Simulation summary

Formula  Symmetry  Functional  Remark  Energy of mixing ΔE_mix (reference states: SiC and SiGe, both in space group P63mc) [meV/atom]
Si₄GeC₃  No. 156  rSCAN  doubtful: it includes the strain energy of another functional's geometry  295.4